{"compound": "c-boron nitride", "system": "nitrogen-on-boron antisite, charge -1, spin 1/2, about Cs symmetry, nucleus: N with 1 N at 1.43 Å and 3 B at 1.54 to 1.61 Å, 2.87 Å from the atom with the most spin, mean of 2 alike", "method": "r²SCAN on HSE06 geometries", "quadrupolar coupling constant CQ for nitrogen-14 [MHz]": 3.80, "Voronoi spin population of the atom [electrons]": 0.042}
{"compound": "substitutional Ti (Ni site) at the (011) twin boundary of NiSi in the MnP structure", "system": "areal solute density 1.51 atoms/nm²", "method": "r²SCAN", "nearest-neighbour Ti–Si spacing (minimum) [Å]": 2.47, "nearest-neighbour Ti–Ni spacing (minimum) [Å]": 2.60, "Bader-analysis charge state of the titanium solute (negative = electrons gained) [e]": 1.31, "normal expansion relative to the clean grain boundary [Å]": 0.09}
{"compound": "alpha-aluminium oxide", "space_group": "R-3c", "system": "carbon incorporated on the oxygen sublattice neighboring yttrium incorporated on the aluminum sublattice, charge +3, spin 1/2, about C1 symmetry, nucleus: Al with 5 O at 1.83 to 1.99 Å and 1 C at 2.19 Å, 2.19 Å from the atom with the most spin", "method": "PBEsol on HSE06 geometries", "remark": "the isotropic part lacks core polarization", "isotropic ²⁷Al HFCC [MHz]": 13.1, "²⁷Al anisotropic hyperfine constant b (A∥ = a + 2b) [MHz]": 4.78}
{"compound": "the reaction MoH2(EtCp)2* + O* → MoH2(cyclo[C(CHCH3)CHCHCHCH])(EtCp)* + OH* on Mo(110) precovered with 9.1 O per nm²", "system": "1.75 nm² cell", "method": "rev-vdW-DF2", "remark": "this method missed its lab check on clean surfaces' barriers; the clean surface's cell may differ in width", "coverage-induced shift of the transition-state energy from its clean-surface value, both relative to the gas phase [eV]": 1.62}
{"compound": "hexagonal gallium(III) nitride", "system": "germanium incorporated on the gallium sublattice neighboring a fluorine interstitial defect, Cs-symmetric defect, net charge 0", "method": "HSE06 at r²SCAN's lattice", "remark": "further local modes may be missing", "bond length r(F–Ge) in the defect centre [Å]": 1.946}
{"compound": "CH2CH2I adsorbed on a (111) iridium surface already carrying 3.1 acetylacetonate groups per square nanometer", "system": "1.61 nm² cell, acac: acetylacetonate", "method": "rev-vdW-DF2", "remark": "this method missed its lab check on clean surfaces; the layer rearranges into a higher form than its reference, and a lower one may exist; an adsorbed state may be short-lived; the layer has a lower arrangement that the search missed; the search may have missed a lower arrangement of the layer", "formation energy referenced to gas-phase CH4, HI and H2 [eV]": 1.13}
{"compound": "α-quartz silicon dioxide", "system": "tin incorporated on the silicon sublattice neighboring a hydrogen interstitial defect, M_tot = 1 μ_B at q = 0, M_tot = 0 μ_B at q = -1", "method": "HSE06", "remark": "it has rearranged away from the named sites; such values missed their lab check", "Franck–Condon energy EFC in final charge state 0, from the ground-state geometry of initial charge state -1 [eV]": 1.44, "Huang–Rhys factor for lattice relaxation after the charge-state change -1 → 0, evaluated in charge state 0": 46, "effective mode energy in charge state 0, one-dimensional 0/-1 configuration coordinate [meV]": 26, "Franck–Condon energy EFC in final charge state -1, from the ground-state geometry of initial charge state 0 [eV]": 1.82, "Huang–Rhys factor for lattice relaxation after the charge-state change 0 → -1, evaluated in charge state -1": 58, "effective mode energy in charge state -1, one-dimensional 0/-1 configuration coordinate [meV]": 27}
{"compound": "glassy TiSi2O6", "system": "one He atom, at one cell's bottleneck, in a ring of 3 Ti, 3 Si and 6 O atoms, centred 2.24 Å from the nearest atom of the undisturbed glass, closest contact He to O 2.38 Å", "method": "PBE0-D3(BJ) on r²SCAN+rVV10 geometries", "remark": "not checked against measurements; a learned potential made the glass", "permeation activation energy EP (maximum along the most favorable pathway through the glass, measured from the free gas) [eV]": 0.26, "overall diffusion barrier along the optimal minimum-energy path (MEP) through the glass, referenced to the lowest-energy site [eV]": 0.33}
{"compound": "zinc-blende ZnTe", "system": "indium incorporated on the zinc sublattice, charge state +1", "method": "r²SCAN", "direction-independent on-site spring constant k of indium [eV/Å²]": 7.6}
{"compound": "tetragonal Ru2Al3", "space_group": "I4/mmm", "system": "beryllium diffusion by exchange with a vacancy, replacing aluminum, with an aluminum-site vacancy as its partner", "method": "RPBE on r²SCAN geometries", "remark": "not checked against measurements", "impurity–vacancy binding energy (positive if attractive) [eV]": -0.03}
{"compound": "monoclinic HfO2", "space_group": "P21/c", "system": "C on O's site next to La on Hf's site, in its lowest form at each charge", "method": "DD-r²SCAN", "remark": "not checked against measurements", "lowest principal elastic dipole moment at charge -1 and EF = Ev (positive sign: defect expands the lattice) [eV]": 19.4, "intermediate principal value of the force dipole tensor (elastic dipole, positive for dilation of the crystal) in the -1 charge state, EF at the valence band top [eV]": 22.5, "P1 in the -1 charge state for EF = Ev (elastic dipole principal values ordered P1 ≥ P2 ≥ P3, positive for dilatation of the crystal) [eV]": 32.2}
{"compound": "amorphous Ga2O3", "system": "Ga atom (bonded to 4 O; 3.15 Å from the defect) at an O vacancy holding one H (charge -1; as H on metal; the missing O was bonded to 3 Ga; nearest metals Ga at 1.7 Å, Ga at 1.9 Å, Ga at 2.1 Å, Ga at 3.1 Å and Ga at 3.3 Å)", "method": "r²SCAN", "remark": "such values missed their lab check; a learned potential made the glass; metals trap two of the electrons; includes a lasting rearrangement of the glass", "nuclear quadrupole coupling constant C_Q of ⁷¹Ga [MHz]": 18.4, "electric field gradient asymmetry parameter": 0.83}
{"compound": "protonolysis reaction Rh(OH)2F4(g) + H2O(g) → Rh(OH)3F3(g) + HF(g)", "method": "PW6B95-D3(BJ)//ωB97X-D3(BJ)", "remark": "the same calculation in ωB97M-V missed its lab check on transition metals' reaction enthalpies", "ΔrH(298 K) [kJ/mol]": -13.9}
{"compound": "hexagonal Ta2AlC", "space_group": "P63/mmc", "system": "molybdenum diffusion by exchange with a vacancy, replacing aluminum, with an aluminum-site vacancy as its partner", "method": "PBEsol on r²SCAN geometries", "remark": "the same calculation in r2SCAN missed its lab check", "activation energy of diffusion at a fixed vacancy concentration [eV]": 1.32}
{"compound": "surface reaction CHCC_ads → CHC_ads + C_ads at the Hf/N-terminated (100) surface of HfN", "method": "rev-vdW-DF2", "remark": "this method missed its lab check; the barrier may be too low, as DFT didn't follow the whole path; a much lower path may exist", "barrier height from the adsorbed reactant to the transition state [eV]": 2.00}
{"compound": "amorphous 1:1:2 indium-gallium-zinc oxide", "system": "O atom (bonded to 2 Ga and 1 Zn; 3.24 Å from the defect) at an O vacancy (charge 0; the missing O was bonded to 2 Ga and 1 Zn; nearest metals Ga at 1.5 Å, Ga at 1.7 Å, Zn at 2.0 Å, Zn at 3.5 Å and Ga at 3.6 Å)", "method": "HSE06 on r²SCAN geometries", "remark": "such values missed their lab check; a learned potential made the glass", "¹⁷O C_Q [MHz]": 5.00}
{"compound": "amorphous 2:1:3 indium-gallium-zinc oxide", "system": "O atom (bonded to 1 In and 3 Zn; 3.82 Å from the defect) at interstitial H (charge +1; as a hydroxyl; nearest metals Zn at 2.2 Å, Zn at 2.4 Å, Zn at 2.4 Å, Zn at 2.5 Å and Zn at 3.2 Å)", "method": "LAK on r²SCAN geometries", "remark": "such values missed their lab check; a learned potential made the glass; includes a lasting rearrangement of the glass", "¹⁷O C_Q [MHz]": 1.86}
{"compound": "wurtzite AlN", "space_group": "P63mc", "system": "Ti on Al's site next to Zn on Al's site, charge -1, spin 1/2, about Cs symmetry, nucleus: Ti with 4 N at 1.90 to 2.10 Å, part of the defect and with the most spin", "method": "HSE06", "remark": "not checked against measurements", "⁴⁷Ti quadrupolar coupling constant [MHz]": 28.2, "asymmetry parameter η": 0.86}
{"compound": "P21/c HfO2 with 12.5% of the cations replaced by Ti", "system": "film constrained in plane to the (111) net of the polar phase, biaxially strained by -2%, own lowest-energy orientation, alloy modeled by one Hf28Ti4O64 SQS", "method": "PBEsol", "remark": "not checked against measurements; the monoclinic phase is strongly distorted", "film energy relative to the polar orthorhombic phase (Pca2_1) film [meV per formula unit]": -14.3}
{"compound": "clean Al(111)", "system": "Si atom (bonded to H and 3 Cl, and to Al of the surface) of intact adsorbed SiHCl3, surface coverage 0.91 nm⁻²", "method": "PBEsol ΔSCF on r²SCAN+rVV10 geometries", "remark": "its lab check passed, but had no case like this; partly dissociated, with a bond stretched by over 18%; at best metastable, as a reacted form is lower", "Si 2p3/2 core-level binding energy relative to EF (calibrated against one experimental peak) [eV]": 100.93}
{"compound": "amorphous 3:1:1 indium-gallium-zinc oxide", "system": "In atom (with a share of the trapped electrons; neighbours O at 2.12, 2.16, 2.18 and 2.44 Å; nearest metal Ga at 2.70 Å; 1.44 Å from the defect) at an O vacancy with one H 2.9 Å away (charge -1; as H on metal; the missing O was bonded to 2 In, 1 Ga and 1 Zn; the metals nearest to the vacant site are In at 1.4 Å, Ga at 1.7 Å, In at 2.5 Å, Zn at 2.5 Å and In at 3.6 Å)", "method": "HSE06 ΔSCF on r²SCAN geometries", "remark": "not checked against measurements; a learned potential made the glass; metals trap two of the electrons, and in HSE06 such forms are almost never as stable as charge +1; without the cell's charged background, about 0.2 eV higher per unit of positive charge", "In 3d chemical shift in binding energy, referenced to the average of all In sites in the defect-free film [eV]": -0.25}
{"compound": "amorphous 1:2:1 indium-gallium-zinc oxide", "system": "O atom (bonded to 1 In, 2 Ga and 1 Zn; 3.18 Å from the defect) at an O vacancy (charge +2; the missing O was bonded to 1 In and 2 Ga; nearest metals Ga at 2.0 Å, In at 2.4 Å, Ga at 3.0 Å, Ga at 3.1 Å and Ga at 3.2 Å)", "method": "r²SCAN", "remark": "not checked against measurements; a learned potential made the glass; without the cell's charged background, about 0.2 eV higher per unit of positive charge; with the core hole its sign may differ", "initial-state O 1s core-level binding energy shift relative to the O average in the defect-free film [eV]": 0.73, "defect-induced initial-state shift in the O 1s binding energy of the same atom [eV]": -0.07}
{"compound": "sphalerite zinc(II) selenide", "system": "gadolinium incorporated on the zinc sublattice", "method": "HSE06", "remark": "this method missed its lab check", "highest stable defect charge state [e]": 1, "lowest stable defect charge state [e]": 0.00}
{"compound": "the gas-phase dissociative ionization e⁻ + Hf(NHMe)(NMe2)3 → Hf(NHMe)(NMe2)2 + NMe2⁺ (rearranged) + 2 e⁻", "method": "r²SCAN-D4//ωB97X-D3(BJ)", "remark": "not checked against measurements", "Eth (thermochemical, 0 K) [eV]": 9.79}
{"compound": "unpassivated MgO(100) surface", "system": "etch step SOCl2(g) → Cl (on 1 Mg) + SOCl (on 2 Mg and 1 O), with the surface's Mg-O parted (SOCl2 breaking its S-Cl bond), cell area 1.41 nm²", "method": "r²SCAN+rVV10", "remark": "charges from the smooth valence density", "total Bader charge of the gas-derived atoms at the transition state [e]": -0.49, "Σq_Bader (gas-derived atoms, products adsorbed) [e]": -0.41}
{"compound": "a-InZnO (In:Zn = 1:5)", "system": "O atom (neighbours Zn at 1.90 Å (which has 4 O), Zn at 1.92 Å (4 O), Zn at 1.96 Å (4 O), In at 2.22 Å (5 O)), sample 1, generated by quenching, no defect introduced, smeared by 1 eV, energy axis anchored to the peak position measured for ZnO", "method": "r²SCAN with a full core hole", "remark": "such values missed their lab check; a learned potential made the glass", "photon energy at which the O K-edge absorption cross section first reaches 0.25 Mb [eV]": 532.37, "E_centroid (O K-edge XAS, 528–548 eV) [eV]": 538.61, "O K-edge XAS peak position (only peak) [eV]": 534.3}
{"compound": "the aqueous oxidation of the Si-H bond of Si(OSiH3)(SiH3)2-H (a cluster model of silicon's native oxide) by peracetic acid with HF", "system": "3 further explicit waters, etchant at 1 mol/L, its parts already together, an alternative to the lowest path found, one-step oxidation", "method": "PBE0-D3(BJ)/SMD//B3LYP-D4", "remark": "this method missed its lab check", "activation free energy at 25 °C (largest rise from the reactants or any earlier minimum) [kJ/mol]": 116.7}
{"compound": "α-AlF3(01-12) with one added AlF3 unit", "system": "ligand transfer F* + CCl4 → Cl* + CFCl3, which hands Cl to the added Al atom (originally bonded to 5 F), 1.92 nm² cell", "method": "r²SCAN+rVV10", "length of the Cl–Al bond formed in the reaction, in the product geometry [Å]": 2.06}
{"compound": "planar-constrained hexagonal h-AlN with 8.33% of the cations replaced by Be and 8.33% by Sn", "system": "zero pressure, one Al40Be4Sn4N48 SQS", "method": "PBEsol", "remark": "not checked against measurements", "a lattice parameter [Å]": 3.295, "lattice constant c [Å]": 4.280}
{"compound": "acetylacetone (enol) adsorbed on InP(100)-(2×2), ending in P dimers with one H each", "system": "coverage 0.72 per nm², intact", "method": "r²SCAN+rVV10", "remark": "not checked against measurements", "adsorption energy, defined as E(adsorbate/surface) − E(surface) − E(free adsorbate) [eV]": -0.83}
{"compound": "β-Si3N4(10-10) with 4.5 NH2 and 4.5 NH per nm²", "system": "etch step (*N)2SiF2 + HF(g) → (*N)SiF3 + *NH (HF breaking the Si-N back bond; once the site has reacted with 1 HF), 1.32 nm² cell", "method": "r²SCAN+rVV10", "remark": "charges from the smooth valence density", "Bader charge QB (reacting N, TS) [e]": -2.15, "Bader charge QB (reacting Si, TS) [e]": 3.16, "Bader charge QB (reacting F, TS) [e]": -0.79, "Bader charge QB (reacting H, TS) [e]": 0.57}
{"compound": "Ba,Mo-codoped polar orthorhombic HfO2 (Pca2₁) with 6.25% Ba and 6.25% Mo on the cation sites", "system": "zero stress, single Hf28Ba2Mo2O64 SQS cell, homogeneous polarization switching with polar and spacer layers interchanged", "method": "r²SCAN+rVV10", "remark": "not checked against measurements", "polarization switching barrier [meV per formula unit]": 23.2, "E_reversed − E_initial (dopants fixed in place) [meV per formula unit]": -9.8, "spontaneous polarization Ps (half the switched charge along c) [μC/cm2]": 50.6}